monoclinic C₈H₈N₂O₂ (C2/c), P = 1.5 GPa by HISS -> calculated lowest direct band-gap energy E_dir 3.836 eV
tetragonal BaSrAu₂S₂H₂ (P4mm) by HSE06 -> calculated lowest direct band-gap energy E_dir 1.491 eV
Co2Al3 (P-3m1) by PBEsol -> incompressibility 150 GPa
rhombohedral TiZr₆Bi (R-3) by r2SCAN+D3(BJ)-ATM -> volume 22.3 Å³ per atom